Simulation summary

Calculations on Na13Ni7O20 [P1] with r2SCAN+U yield a magnetic moment of 0.00 μB/atom.
With r²SCAN, we obtain for CsTiF4 (cesium titanium fluoride) [#63] a magnetic moment of 0.00 μB/atom.
Calculations on the Sr-In compound Sr3In11 [#71] with r²SCAN yield a magnetic moment of 0.00 μB/atom.
Calculations on Sr2CoOsO6 (strontium cobalt osmium oxide) [#87] with r²SCAN yield a magnetic moment of 0.00 μB/atom.
Calculations on Rb2Ni3S4 [Fmmm] with r2SCAN+rVV10 yield a magnetic moment of 0.00 μB/atom.
Calculations on K2AuAs (potassium gold arsenide) [#63] with r2SCAN+rVV10 yield a magnetic moment of 0.00 μB/atom.
Calculations on Lu2CrF8 (lutetium chromium fluoride) [#65] with r2SCAN+U yield a magnetic moment of 0.00 μB/atom.
With PBE, we obtain for Ba5Pb3O (barium lead oxide) [#140] a magnetic moment of 0.10 μB/atom.
With r²SCAN, we obtain for CrZnP (chromium zinc phosphide) [#62] a magnetic moment of 0.00 μB/atom.
Calculations on Cr2S3 [P-31c] with r²SCAN (remark: the magnetic order is undecided) yield a magnetic moment of 0.30 μB/atom.
With r²SCAN, we obtain for NaPuF4 [P-6] (remark: the magnetic order is undecided) a magnetic moment of 0.28 μB/atom.
With PBE, we obtain for TlAgTe [Pnma] a magnetic moment of 0.00 μB/atom.
With PBEsol, we obtain for NaTl [Fd-3m] a magnetic moment of 0.00 μB/atom.
With HSE06, we obtain for K2LiInF6 (potassium lithium indium fluoride) [#225] a magnetic moment of 0.00 μB/atom.
With r²SCAN, we obtain for Ba2BiNpO6 (barium bismuth neptunium oxide) [#12] a magnetic moment of 0.00 μB/atom.
Calculations on Na2RuO3 [C2/m] with r2SCAN+rVV10 yield a magnetic moment of 0.00 μB/atom.
Calculations on Ca2FeNbO6 (calcium iron niobium oxide) [#14] with r2SCAN+U yield a magnetic moment of 0.00 μB/atom.
Calculations on Zr2VI6 (zirconium vanadium iodide) [#166] with r2SCAN+rVV10 yield a magnetic moment of 0.00 μB/atom.
Calculations on the Cs-Pd-Pt compound Cs6Pd2Pt [#189] with PBE yield a magnetic moment of 0.00 μB/atom.
With HSEsol, we obtain for β-BaCu2S2 a magnetic moment of 0.00 μB/atom.
With r²SCAN, we obtain for LaYPS [I41md] a magnetic moment of 0.00 μB/atom.
With r2SCAN+U, we obtain for CaCo4O5 (calcium cobalt oxide) [#33] a magnetic moment of 0.00 μB/atom.
Calculations on CsLiMnSe2 [I-4m2] with r2SCAN+rVV10 yield a magnetic moment of 0.00 μB/atom.
With PBE, we obtain for ScRu2Al [Fm-3m] a magnetic moment of 0.00 μB/atom.